Computed values

Y<sub>3</sub>Ga<sub>3</sub>Cr<sub>2</sub>O<sub>12</sub> in Ia-3d | r²SCAN+U | shear modulus 88.8 GPa | Young's modulus 228 GPa | Poisson ratio 0.28 | density 5.53 g/cm³ | hydrostatic bulk modulus 177 GPa | universal anisotropy index 0.00
Na<sub>4</sub>Np<sub>3</sub>TaN<sub>8</sub> in R-3m | r²SCAN | magnetisation 0.31 T | spin polarisation at Fermi level 100 %